Computed values

orthorhombic Al4 Ca2 Cu1 Pd1 (No. 38), neutral vacancy on the Pd sublattice (V_Pd), calculated in a cell of 32 atoms by hybrid DFT (HSE06) → average DOS within approximately ±0.4 eV of the Fermi level 0.323 states/eV per atom
rhombohedral Rh1 Sr2 Zn1 (No. 160) by HSE12s → calculated E_gap 0.00 eV
trigonal Pb2 S1 Sn1 Te2 (No. 156), (11-20) slab, d_slab = 6.6 Å by hybrid DFT (HSE06) → EA 3.81 eV
rhombohedral Cu1 Nb1 Ni3 Pt1 (No. 160) by DFT (LDA) (remark: doubtful: it includes the strain energy of another functional's geometry) → ΔH_mix relative to NbPtCu4 (F-43m) and NbPtNi4 (F-43m) 1.108 meV atom⁻¹
tetragonal In1 Ni1 Sc2 (No. 123), (110) slab, d_slab = 4.5 Å by DFT (PBEsol) → surface energy 1.20 J m-2
B20 RuGe (P213), S substituting for Ge, 1 in 16 by hybrid DFT (HSE06) → calculated E_LUMO − E_HOMO 0.000 eV, net spin magnetization integrated over the cell 2 μ_B, largest on-site spin moment 0.249 μ_B
Fr2NaAsBr6 (Fm-3m) by DFT (PBEsol) → E_form -1.35 eV atom⁻¹
cubic ordered Mg0.25Zn0.75S (No. 215), substitutional Bi on the S site (Bi_S), on 1 of 16 sublattice sites by DFT (r2SCAN) → energy of substitution 4.11 eV
Zn2WCu12 (C2/m) by DFT (PBEsol) → total magnetic moment per atom 0.03 μB/atom
orthorhombic Br3 Fe1 Tl1 (No. 62) by hybrid DFT (HSE06) (remark: doubtful: it includes the strain energy of another functional's geometry) → E_form -1.00 eV atom⁻¹
Ti3O4 (Fmmm) by DFT (r2SCAN) (remark: doubtful: two programs disagree under PBEsol) → k (589 nm) 3.185, k (193 nm) 0.519
ScHfIr2 (I4/mmm), (100) surface, 8.8 Å film by DFT (r2SCAN) → work function φ 4.25 eV
orthorhombic ordered In0.25Ga0.25Al0.5P (No. 38), substitutional Pb on the In site (Pb_In), on 1 of 4 sublattice sites by DFT (PBEsol) → calculated largest eigenvalue gap in the neighborhood of the Fermi level 0.714 eV, calculated E_LUMO − E_HOMO 0.000 eV
tetragonal Co1 Ga1 Nb1 Rh1 (No. 119), neutral vacancy on the Ga sublattice (V_Ga), 32-atom supercell, referenced to the pure elements by MACE-MPA-0 (machine-learned potential) → formation enthalpy 2.33 eV
trigonal Hg2 Mg1 Te3 (No. 156), substitutional Se on the Te site (Se_Te) (site 3 of 6), on 1 of 18 sublattice sites by hybrid DFT (HSE06) → calculated largest eigenvalue gap in the neighborhood of the Fermi level 0.403 eV, calculated E_LUMO − E_HOMO 0.403 eV
monoclinic Al1 As3 In2 (No. 5), (100) slab, d_slab = 18.9 Å by SOGGA (remark: doubtful: it includes the strain energy of another functional's geometry) → surface energy 0.68 J m-2
NiTi (P21/m), (100) surface, 8.4 Å film by DFT (PBEsol) → work function φ 3.21 eV
orthorhombic Mo4 Ta1 W3 (No. 71), (010) slab, d_slab = 6.7 Å by DFT (r2SCAN) → surface energy 3.31 J m-2
CsPbInCl6 (P312), Au substituting for Pb, 1 in 6 by hybrid DFT (HSE06) (remark: doubtful) → calculated largest eigenvalue gap in the neighborhood of the Fermi level 1.880 eV
monoclinic Al2 As2 Ga3 N3 (No. 5) by PET-OMat-S+D3(BJ) (machine-learned potential) → average volume per atom 14.7 Å3/atom
trigonal Au2 Pt1 (No. 164) by DFT (PBEsol) → lattice parameter a 2.827 angstrom, lattice constant c 7.035 angstrom
monoclinic Be1 Cd4 Te6 Zn1 (No. 8) by PET-MAD-S 1.6 (machine-learned potential) → average volume per atom 31.5 Å3/atom
tetragonal Al1 Co1 Ir1 Ti1 (No. 99) by DFT (PBEsol) → average volume per atom 13.1 Å3/atom
hexagonal Ga5 Ir1 Sc3 (No. 189) by DFT (r2SCAN) → calculated E_gap 0.00 eV